First-principles data

phosphorus at the (202̄1)[12̄10] symmetric tilt grain boundary in hcp ruthenium, Ru-site substitution, d = 1.2 Å from the GB plane, GB area per solute 0.72 nm² by DFT-r2SCAN (remark: this method missed its lab check) → segregation energy relative to a substitutional site in bulk Ru (negative = favorable segregation) -1.37 eV